Simulation summary

Compound  Space group  Theory  Remark  Highest zone-center phonon frequency [cm⁻¹]
triclinic MnPO<sub>3</sub>F·2H<sub>2</sub>O  P-1  r2SCAN+U+rVV10  without LO-TO splitting  3651
orthorhombic Y<sub>2</sub>BiF<sub>11</sub>  Ibam  DFT-r2SCAN  has imaginary modes; without LO-TO splitting  619
orthorhombic Ca<sub>2</sub>ZnZrS<sub>5</sub>  Cmc2<sub>1</sub>  DFT-r2SCAN  without LO-TO splitting  361
orthorhombic Ba<sub>2</sub>AgF<sub>8</sub>  Immm  DFT-r2SCAN  without LO-TO splitting  580
Cu2ScF8  C2/m  DFT-r2SCAN  has imaginary modes; without LO-TO splitting  613
CaTaO2N  P21/c  DFT-r2SCAN  has imaginary modes; without LO-TO splitting  928
orthorhombic Gd<sub>3</sub>GaO<sub>6</sub>  Cmc2<sub>1</sub>  DFT-r2SCAN  without LO-TO splitting  664
monoclinic Bi<sub>2</sub>ZnS<sub>4</sub>  C2/m  DFT-r2SCAN  has imaginary modes; without LO-TO splitting  335
orthorhombic Fe<sub>4</sub>O<sub>3</sub>F<sub>5</sub>  Cmcm  r2SCAN+U  without LO-TO splitting  712
trigonal GeSiSe<sub>3</sub>  P-31m  r2SCAN+rVV10  without LO-TO splitting  511
triclinic MgIn<sub>2</sub>(BO<sub>3</sub>)<sub>2</sub>  P-1  DFT-r2SCAN  without LO-TO splitting  1326
orthorhombic YAuSnS<sub>3</sub>  Cmcm  DFT-r2SCAN  has imaginary modes; without LO-TO splitting  347